| Crystal | System | Functional | Remark | Result |
|---|---|---|---|---|
| non-crystalline Si₂N₂O with functional groups at areal densities of 1.7 nm⁻² (NH₂), 3.4 nm⁻² (OH) and 3.4 nm⁻² (NH) | etch step (*NH)(*O)SiF2 + HCl(g) → (*O)SiClF2···*NH2 (HCl adding across the Si-N back bond; once the site has reacted with 1 HF), at the Si that starts bonded to F at 1.58, F at 1.60, O at 1.62 and N at 1.68 Å, 1.18 nm² cell | r²SCAN+rVV10 | one patch of a glass that a learned potential made; one site of one small amorphous model; other bonds change too; the saddle covers only a later part of the step; the surface is metastable, as it has a lower form | zero-point correction to the activation barrier (from the start of the path) -0.01 eV; zero-point vibrational energy (ZPVE) contribution to the transition state energy relative to isolated reactants 0.17 eV |
| Si(100)-(2×1), with one H on each dimer atom | reaction Si-H* + ZrCl4 → Si-ZrCl3* + HCl (ligand exchange on a hydrogen-ended surface), 1.18 nm² cell | r²SCAN+rVV10 | - | change in activation energy on including ZPE, with the adsorbed state as the initial state -0.06 eV; zero-point vibrational energy (ZPVE) correction to the TS energy, relative to the separated reactants -0.05 eV; ΔE_ZPE of adsorption, prior to reaction 0.01 eV; ZPE contribution to the overall reaction energy, with reactants and products both at infinite separation -0.05 eV |
| hydroxylated monoclinic ZrO2(-111), with 4.5 bridging OH per nm² | reaction O-H* + O-HfCl3* → (O)2HfCl2* + HCl (later ligand exchange; following O-H* + HfCl4 → O-HfCl3* + HCl; the grafted Hf is bonded to two O and one OH of the surface), 1.33 nm² cell | r²SCAN+rVV10 | the saddle may be that of another motion | ZPE correction to the barrier -0.12 eV |
| ZrF₄ (β polymorph), (100) surface | ligand transfer F* + HI → I* + HF, which hands I to a top Zr atom (originally bonded to 6 F), 1.54 nm² cell | r²SCAN+rVV10 | - | ZPE(TS) − ZPE(adsorbed state) -0.06 eV; ZPE correction to E_TS (referenced to separated reactants) 0.00 eV; zero-point vibrational energy correction to the adsorption energy before reaction 0.06 eV; ZPE(separated products) − ZPE(separated reactants) 0.07 eV |
| amorphous InGaZnO₄ with 6.9 OH/nm² | reaction O-Si(SiCl3)Cl2* + H2O → O-Si(SiCl3)Cl(OH)* + HCl (co-reactant's ligand exchange; following O-H* + Si2Cl6 → O-Si(SiCl3)Cl2* + HCl; the grafted Si is bonded to one O of the surface; SiCl3 = trichlorosilyl), 1.16 nm² cell | r²SCAN+rVV10 | one patch of a glass that a learned potential made | zero-point correction to the activation barrier (from an intermediate) -0.04 eV; zero-point vibrational energy (ZPVE) correction to the TS energy, relative to the separated reactants 0.08 eV; ΔE_ZPE of adsorption, prior to reaction 0.12 eV; ZPE contribution to the overall reaction energy, with reactants and products both at infinite separation -0.05 eV |
| Ru(0001), with a quarter layer of O in hcp hollows (2×2) | reaction H2S → SH* + H* (dissociative adsorption), 1.01 nm² cell | r²SCAN+rVV10 | - | change in activation energy on including ZPE, with the adsorbed state as the initial state -0.11 eV; zero-point vibrational energy (ZPVE) correction to the TS energy, relative to the separated reactants -0.02 eV; ΔE_ZPE of adsorption, prior to reaction 0.10 eV; ZPE correction to the reaction energy, separated reactants → product 0.10 eV |
| clean AlN(000-1)-2×2 with Al adatoms | reaction NH3(g) → NH2* + H* (dissociative adsorption; NH2 goes to the Al adatom and H to the N rest atom) at an adatom and the nearest rest atom (bare Al and bare N), 1.00 nm² cell | r²SCAN+rVV10 | - | change in activation energy on including ZPE, with the adsorbed state as the initial state -0.14 eV; zero-point vibrational energy (ZPVE) correction to the TS energy, relative to the separated reactants -0.02 eV; ΔE_ZPE of adsorption, prior to reaction 0.13 eV; ZPE correction to the reaction energy, separated reactants → product 0.05 eV |
| H-terminated GaN(0001) apart from the reaction site | reaction Mg(C5H5)2(g) + NH2* → NH(MgC5H5)* + C5H6(g) (exchange with a surface group; the two bonds swap partners) at a surface Ga atom, H on three top atoms in four, a neighbouring Ga bears H, 1.05 nm² cell | r²SCAN+rVV10 | the surface rearranged as it relaxed | zero-point correction to the activation barrier (from an intermediate) -0.19 eV; zero-point vibrational energy (ZPVE) correction to the TS energy, relative to the separated reactants -0.17 eV; ΔE_ZPE of adsorption, prior to reaction 0.02 eV; ZPE contribution to the overall reaction energy, with reactants and products both at infinite separation -0.07 eV |
| (100) facet of HfF₄ | ligand transfer F* + Hhfac → hfac* + HF, which hands hfac to a top Hf atom (originally bonded to 6 F), 1.52 nm² cell | r²SCAN+rVV10 | - | ZPE(TS) − ZPE(adsorbed state) -0.09 eV; ZPE correction to E_TS (referenced to separated reactants) -0.07 eV; zero-point vibrational energy correction to the adsorption energy before reaction 0.02 eV; ZPE(separated products) − ZPE(separated reactants) -0.09 eV |
| stepped 4H-SiC(0001̄) surface with bilayer steps, H-terminated except at the reaction site | reaction SiHCl3(g) → SiHCl2* + Cl* (dissociative adsorption; SiHCl2 goes to the C atom and Cl to the Si atom) at an atom of a step's edge and a top atom bonded to it (bare Si and bare C), 2.62 nm² cell | r²SCAN+rVV10 | - | change in activation energy on including ZPE, with the adsorbed state as the initial state 0.00 eV; zero-point vibrational energy (ZPVE) correction to the TS energy, relative to the separated reactants 0.01 eV; ΔE_ZPE of adsorption, prior to reaction 0.01 eV; ZPE correction to the reaction energy, separated reactants → product 0.06 eV |
| Ge(111), with one H on each top Ge atom | etch step (*Ge)3GeH + H2O(g) + NH3(g) → (*Ge)3Ge(OH) + H2(g) + NH3(g) (H2O replacing H, with NH3 as the proton's relay), 1.25 nm² cell | r²SCAN+rVV10 | - | ΔE_ZPE, adsorbed reactant to TS -0.06 eV; zero-point vibrational energy (ZPVE) contribution to the transition state energy relative to isolated reactants 0.07 eV; ΔZPE for co-adsorption of both molecules prior to reaction 0.13 eV; zero-point vibrational energy (ZPVE) correction to the reaction energy, with reactants and products at infinite separation -0.14 eV |
| otherwise H-covered GaN(0001), with one Al atom in the nearest like top site that isn't bonded to the site | reaction NH2* + H* → NH3(g) (recombinative desorption) at two neighbouring top atoms (Ga-NH2 and Ga-H), H on three top atoms in four, 1.05 nm² cell | r²SCAN+rVV10 | the surface rearranged as it relaxed | zero-point-energy correction to the energy barrier from the initial state of the path -0.09 eV; zero-point vibrational contribution to the energy of reaction to the separated products -0.03 eV |
| amorphous SiO₂ with 4.1 OH/nm² | reaction O-H* + O-Hf(MeCp)2(OMe)* → (O)2Hf(MeCp)2* + MeOH (later ligand exchange; following O-H* + Hf(MeCp)2Me(OMe) → O-Hf(MeCp)2(OMe)* + CH4; the grafted Hf is bonded to one O of the surface), 1.45 nm² cell | r²SCAN+rVV10 | one patch of a glass that a learned potential made | ZPE correction to the barrier -0.10 eV; zero-point vibrational contribution to the energy of reaction to the separated products -0.06 eV |
| (110) surface of tungsten carrying 5.3 Cl per nm² on the terrace | etch step *WCl3 + *Cl → WCl4(g) (the W is an adatom, and takes Cl from the terrace), 1.13 nm² cell | r²SCAN+rVV10 | - | zero-point energy (ZPE) contribution to the barrier height, relative to the path's starting point -0.01 eV |
| bare WC(0001), ending in W | etch step NF3(g) → F (on 3 W) + NF2 (on 1 W) (NF3 breaking its N-F bond), 0.88 nm² cell | r²SCAN+rVV10 | - | ZPE(TS) − ZPE(adsorbed state) -0.05 eV; ZPE correction to E_TS (referenced to separated reactants) -0.03 eV; zero-point vibrational energy correction to the adsorption energy before reaction 0.01 eV; ZPE correction to the reaction energy (separated reactants → product) -0.02 eV |
| hydroxylated α-Al2O3(0001), with 15.3 bridging OH per nm² | reaction O-H* + O-AlEt2* → (O)2AlEt* + C2H6 (later ligand exchange; following O-H* + AlEt3 → O-AlEt2* + C2H6; the grafted Al is bonded to one O and one OH of the surface), 1.37 nm² cell | r²SCAN+rVV10 | - | ZPE correction to the barrier -0.12 eV; zero-point vibrational contribution to the energy of reaction to the separated products -0.03 eV |
| amorphous Si₃N₄ surface bearing 4.3 fluorine atoms and 4.3 NH groups per square nanometer | etch step (*N)3SiF + COF2(g) → (*N)2SiF2 + *N(COF) (COF2 breaking the Si-N back bond), at the Si that starts bonded to F at 1.58, N at 1.73, N at 1.77 and N at 1.80 Å, whose 1.77 Å bond breaks, 1.16 nm² cell | r²SCAN+rVV10 | one patch of a glass that a learned potential made; one site of one small amorphous model; the surface is metastable, as it has a lower form | ΔE_ZPE, adsorbed reactant to TS -0.03 eV; zero-point vibrational energy (ZPVE) contribution to the transition state energy relative to isolated reactants 0.02 eV; ΔZPE_ads (before reaction) 0.05 eV |
| (101̄4) facet of NiCl₂ | ligand transfer Cl* + Si(CH3)3(NMe2) → NMe2* + SiCl(CH3)3, which hands NMe2 to a top Ni atom (originally bonded to 5 Cl), 1.44 nm² cell | r²SCAN+rVV10 | its electronic state is in doubt | ZPE(TS) − ZPE(adsorbed state) -0.03 eV; ZPE correction to E_TS (referenced to separated reactants) -0.03 eV |
| otherwise clean Si(001)-2×1, with its top layer of Ge | reaction SnH2* → Sn* + H2(g) (elimination from an adsorbed fragment; the group's H leaves with one of its own H atoms) bridging the two atoms of one dimer (Ge and Ge), 2.36 nm² cell | r²SCAN+rVV10 | the surface rearranged as it relaxed | zero-point-energy correction to the energy barrier from the initial state of the path -0.04 eV; zero-point vibrational contribution to the energy of reaction to the separated products -0.08 eV |
| H-precovered Si(001)-(2×1), reaction site excepted, with one Sn atom as the nearest non-bonded top-layer neighbour of like type | reaction Si2H6(g) → SiH3* + SiH3* (dissociative adsorption) at the two atoms of one dimer (bare Si and bare Si), 2.36 nm² cell | r²SCAN+rVV10 | - | change in activation energy on including ZPE, with the adsorbed state as the initial state -0.07 eV; zero-point vibrational energy (ZPVE) correction to the TS energy, relative to the separated reactants -0.04 eV; ΔE_ZPE of adsorption, prior to reaction 0.03 eV; ZPE correction to the reaction energy, separated reactants → product 0.04 eV |
| otherwise H-terminated GaN(0001) with one Sc atom substituted at the nearest equivalent top-layer site not bonded to the reaction site | reaction NH3(g) + CH3* → NH2* + CH4(g) (exchange with a surface group; the molecule's H atom bonds to the surface group's C atom, and the rest of the molecule stays on the surface) at a surface Ga atom, H on three top atoms in four, a neighbouring Ga bears H, 1.05 nm² cell | r²SCAN+rVV10 | the surface rearranged as it relaxed | change in activation energy on including ZPE, with the adsorbed state as the initial state -0.16 eV; zero-point vibrational energy (ZPVE) correction to the TS energy, relative to the separated reactants -0.01 eV; ΔE_ZPE of adsorption, prior to reaction 0.15 eV; ZPE contribution to the overall reaction energy, with reactants and products both at infinite separation 0.06 eV |
| H-covered GaP(001)-2×2 | reaction GaCH3(g) + H* → GaH(CH3)* (insertion in a surface bond) at a surface P atom, one H on each dimer, 1.18 nm² cell | r²SCAN+rVV10 | - | change in activation energy on including ZPE, with the adsorbed state as the initial state -0.09 eV; zero-point vibrational energy (ZPVE) correction to the TS energy, relative to the separated reactants -0.03 eV; ΔE_ZPE of adsorption, prior to reaction 0.06 eV; ZPE correction to the reaction energy, separated reactants → product 0.05 eV |
| α-AlF₃(011̄2), six-coordinated site | ligand transfer F* + SiCl4 → Cl* + SiFCl3, which hands Cl to a top Al atom (originally bonded to 6 F; already with 2 Cl in place of as many F), 1.92 nm² cell | r²SCAN+rVV10 | the saddle covers only part of the step | ZPE(TS) − ZPE(adsorbed state) -0.02 eV; ZPE correction to E_TS (referenced to separated reactants) -0.02 eV |
| InF3(01-12) | ligand transfer F* + Hhfac → hfac* + HF, which hands hfac to a top In atom (originally bonded to 6 F), 1.17 nm² cell | r²SCAN+rVV10 | - | ZPE(TS) − ZPE(adsorbed state) -0.03 eV; ZPE correction to E_TS (referenced to separated reactants) -0.06 eV; zero-point vibrational energy correction to the adsorption energy before reaction -0.03 eV |